| formula | space group | case | functional | effective mass of electrons [m₀] |
|---|---|---|---|---|
| Bi$_2$Te$_3$ (bismuth(III) telluride) | #166 | 2D slab, layer count 1 | DFT (LDA) | 0.09 |
| Bi2TeSe2 | C2/m | sheet, 2 layers | PBE+D3(BJ) | 0.10 |